Q: What does r2SCAN+rVV10 give for C3H6N2O (space group I41/a)?
A: The n-type DOS effective mass is 8.0 mₑ, the NC (300 K) is 5.7e+20 per cm³, the energy difference between the first and second conduction bands is 0.06 eV, the effective hole mass is 5.3 mₑ, the hole DOS mass mdh is 5.7 mₑ and the effective density of states for holes at T = 300 K is 3.4e+20 per cm³.

Q: What does r2SCAN+rVV10 give for Rb3TbEr2S6 (space group C2/m)?
A: The n-type DOS effective mass is 1.3 mₑ, the NC (300 K) is 3.8e+19 per cm³, the energy difference between the first and second conduction bands is 0.51 eV, the effective hole mass is 0.89 mₑ, the hole DOS mass mdh is 1.7 mₑ and the effective density of states for holes at T = 300 K is 5.8e+19 per cm³.

Q: What does DFT (r2SCAN) give for RbAcCuO₃ (space group C2/m)?
A: The n-type DOS effective mass is 7.7 mₑ, the NC (300 K) is 5.4e+20 per cm³, the energy difference from the first conduction band to the next with the same spin is 0.00 eV, the effective hole mass is 0.80 mₑ, the hole DOS mass mdh is 4.6 mₑ and the effective density of states for holes at T = 300 K is 2.5e+20 per cm³.

Q: What does r2SCAN+rVV10 give for Tl₂HfI₆ (space group R3̄)?
A: The n-type DOS effective mass is 4.4 mₑ, the NC (300 K) is 2.3e+20 per cm³, the energy difference between the first and second conduction bands is 0.00 eV, the effective hole mass is 1.1 mₑ, the hole DOS mass mdh is 3.9 mₑ and the effective density of states for holes at T = 300 K is 1.9e+20 per cm³.

Q: What does r2SCAN+rVV10 give for C₁₀H₁₁MnO₃ (space group P2₁/m)?
A: The n-type DOS effective mass is 7.4 mₑ, the NC (300 K) is 5e+20 per cm³, the energy difference between the first and second conduction bands is 0.00 eV, the effective hole mass is 15 mₑ, the hole DOS mass mdh is 13 mₑ and the effective density of states for holes at T = 300 K is 1.2e+21 per cm³.

Task: estimate the DFT (r2SCAN) result for CaPbMgO₄ (space group Imma).
Answer: n-type DOS effective mass 0.37 mₑ, NC (300 K) 5.7e+18 per cm³, energy difference between the first and second conduction bands 1.69 eV, effective hole mass 2.9 mₑ, hole DOS mass mdh 2.8 mₑ and effective density of states for holes at T = 300 K 1.2e+20 per cm³

Task: estimate the r2SCAN+rVV10 result for Rb₂NaZnCl₅ (space group Cmc2₁).
Answer: n-type DOS effective mass 0.62 mₑ, NC (300 K) 1.2e+19 per cm³, energy difference between the first and second conduction bands 0.31 eV, effective hole mass 3.7 mₑ, hole DOS mass mdh 5.9 mₑ and effective density of states for holes at T = 300 K 3.6e+20 per cm³

Q: What does r2SCAN+rVV10 give for Cd₃(CO₃)(SeO₃)(OH)₂ (space group Pnma)?
A: The n-type DOS effective mass is 0.98 mₑ, the NC (300 K) is 2.4e+19 per cm³, the energy difference between the first and second conduction bands is 0.64 eV, the effective hole mass is 10 mₑ, the hole DOS mass mdh is 9.9 mₑ and the effective density of states for holes at T = 300 K is 7.8e+20 per cm³.

Task: estimate the r2SCAN+rVV10 result for Sr₂Ca₂Sb₂O (space group I4/mmm).
Answer: n-type DOS effective mass 0.29 mₑ, NC (300 K) 4e+18 per cm³, energy difference between the first and second conduction bands 0.88 eV, effective hole mass 0.39 mₑ, hole DOS mass mdh 1.0 mₑ and effective density of states for holes at T = 300 K 2.5e+19 per cm³

Q: What does r2SCAN+rVV10 give for K₂PuCl₄F₂ (space group C2/m)?
A: The n-type DOS effective mass is 16 mₑ, the NC (300 K) is 1.6e+21 per cm³, the energy difference from the first conduction band to the next with the same spin is 0.08 eV, the opposite-spin CB edge relative to the overall CB minimum is 1.21 eV, the effective hole mass is 6.5 mₑ and the hole DOS mass mdh is 6.6 mₑ.

Q: What does r2SCAN+U give for MgInMoF6 (space group P-31c)?
A: The n-type DOS effective mass is 1.4 mₑ, the NC (300 K) is 4.4e+19 per cm³, the energy difference from the first conduction band to the next with the same spin is 0.16 eV, the opposite-spin CB edge relative to the overall CB minimum is 0.17 eV, the effective hole mass is 2.5 mₑ and the hole DOS mass mdh is 2.4 mₑ.

Task: estimate the DFT (r2SCAN) result for In₂SnS₄ (space group Cmcm).
Answer: n-type DOS effective mass 0.49 mₑ, NC (300 K) 8.5e+18 per cm³, energy difference between the first and second conduction bands 1.09 eV, effective hole mass 0.44 mₑ, hole DOS mass mdh 0.91 mₑ and effective density of states for holes at T = 300 K 2.2e+19 per cm³